Simulation summary

| compound | case | functional | remark | surface reaction barrier from the adsorbed reactant, E_act [eV] | apparent activation energy (TS relative to the separated reactants) [eV] | activation energy for the back reaction [eV] |
|---|---|---|---|---|---|---|
| clean GaAs(110) surface | reaction H2S(g) → SH* + H* (dissociative adsorption; SH goes to the Ga atom and H to the As atom) at two bonded surface atoms (bare Ga and bare As), 1.35 nm² cell | HSE06-D3(BJ)//r2SCAN+rVV10 | r2SCAN+rVV10 missed its lab check on barriers | 1.05 | 0.09 | 1.14 |